First-principles data

According to PBEsol, Ga1 In1 O3 [No. 161] (uniaxial strain ∥ [0001]: +4.5%) has an energy relative to the unstrained cell of 13.13 meV/atom and a uniaxial stress, positive in tension of 8.554 GPa. At the MACE-MPA-0+D3(BJ) (machine-learned potential) level, Hf1 O6 Pb2 Sn1 [No. 38] shows a lowest optical phonon at the zone centre (negative if imaginary) of -80.11 cm⁻¹.